Computed values

| crystal | symmetry | system | method | electron affinity [eV] |
|---|---|---|---|---|
| CsRbO | R3m | (11-20) surface, 10.3 Å film | hybrid DFT (HSE06) | 1.20 |